Computed values

Calculations on aniline adsorbed on Si(100)-(2×1), with one H on each dimer atom (molecular adsorption, coverage 0.85 nm⁻²) with RPA@PBEsol//r2SCAN+rVV10 (remark: not checked against measurements) yield a binding energy to the surface (negative if bound) of -0.30 eV.
With r2SCAN+rVV10, we obtain for HfI4 adsorbed on an amorphous SiO2 surface with 2.1 –OTMS and 2.1 OH per nm² (molecular adsorption, coverage 0.69 nm⁻²) (remark: not checked against measurements; distant slab atoms move, so it may depend on the cell's size; one small patch, and a learned potential made the glass; the surface is metastable, as it has a lower form) a binding energy to the surface (negative if bound) of -1.31 eV.
With RPBE//rev-vdW-DF2, we obtain for BH2Cl adsorbed on Ru(0001) (remark: the same calculation in rev-vdW-DF2 missed its lab check) a ΔE_ads (negative for stable adsorption) of -1.78 eV and a ΔEf (vs. BH3(g), HCl(g), H2(g)) of -2.67 eV.
With ωB97M-V//r2SCAN+rVV10, we obtain for pyridine adsorbed on bare α-Al2O3(0001) (molecular adsorption, coverage 0.73 nm⁻²) a binding energy to the surface (negative if bound) of -2.03 eV.
Calculations on atomic N adsorbed on fluorinated monoclinic HfO2(-111), with 18.3 F per nm² (adsorbate loading of 0.76 per nm²) with ωB97M-V//r2SCAN+rVV10 (remark: not checked against measurements; the surface is metastable, as it has a lower form; a bond of the surface opens) yield a binding energy to the surface (negative if bound) of -0.44 eV and a ΔE_ads relative to ½ N2(g) of 4.57 eV.
With RPBE-D3//r2SCAN+rVV10, we obtain for tricarbonyl(1,3-cyclohexadiene)ruthenium adsorbed on β-Si3N4(0001) with 6.0 NH2 and 6.0 NH per nm² (molecular adsorption, coverage 0.67 nm⁻²) (remark: not checked against measurements) a binding energy to the surface (negative if bound) of -0.63 eV.
With rev-vdW-DF2, we obtain for CH2NH(ads) on β-Mo2N(001) (Mo/N-term.) (remark: this method missed its lab check) a ΔE_ads (negative for stable adsorption) of -2.53 eV and a ΔEf (vs. CH4(g), NH3(g), H2(g)) of -0.12 eV.
With RPBE//rev-vdW-DF2, we obtain for Si(CH3)3(OC(CH3)(CHC(CH3)(O)))/Mo(110) (remark: the same calculation in rev-vdW-DF2 missed its lab check) a ΔE_ads (negative for stable adsorption) of -0.72 eV and a reaction energy of formation from gaseous CH4, H2O, SiH4 and H2 of 6.35 eV.
With optB88-vdW//rev-vdW-DF2, we obtain for HN(CH3)2 adsorbed on Ir(111) (remark: the same calculation in rev-vdW-DF2 missed its lab check) a ΔE_ads (negative for stable adsorption) of -1.58 eV and a ΔEf (vs. CH4(g), NH3(g), H2(g)) of 0.30 eV.